crystal & symmetry & functional & result \\
\hline
HfZrNi & No. 127 & GGA-PBE & magnetic moment per atom 0.00 μ_B/atom \\
SrAl$_2$Ge$_2$ & No. 164 & PBEsol-1/2 & offset of the smallest direct gap above the band gap calculated with PBEsol-1/2 0.21 eV \\
LuBr3 & R-3 & DD-r²SCANH with spin-orbit coupling & DD-r²SCANH direct–fundamental gap difference E$_g$,dir − E$_g$ 0.30 eV \\
tungsten(IV) chloride (WCl$_4$) & No. 43 & r²SCAN+U+rVV10 & maximum local magnetic moment 1.14 μ_B; J$_s$ 0.00 T; magnetic energy difference ΔE = E$_{other}$ − E$_{FM}$ (lowest-energy other order) -23 meV per magnetic atom \\
DyMg8 & I4/mmm & GGA-PBE & volumetric mass density 2.75 g/cm^3; E$_{compound}$ − E$_{competing}$ phases 3 meV atom⁻¹; N(E$_F$) 0.42 per eV per atom \\
monogermane (GeH$_4$) & No. 71 & r²SCAN+D4 & formation energy per atom 0.41 eV atom⁻¹ \\
MgCdAs$_4$ & No. 22 & r2SCAN meta-GGA & calculated bandgap energy 1.22 eV \\
Mn$_5$As$_2$Se$_2$ & No. 115 & r2SCAN meta-GGA & volume 22.5 Å³/atom \\
Tl$_2$AgSbSe$_4$ & No. 15 & r²SCAN+rVV10 & magnetic moment per atom 0.00 μ_B/atom \\
MnW$_2$O$_6$ & No. 136 & r²SCAN+U & formation energy per atom -2.07 eV atom⁻¹ \\
MnFePt$_2$ & No. 123 & r2SCAN meta-GGA & magnetic moment per atom 0.92 μ_B/atom \\
behierite (tantalum orthoborate) & - & HSE06 hybrid DFT & magnetic moment per atom 0.00 μ_B/atom \\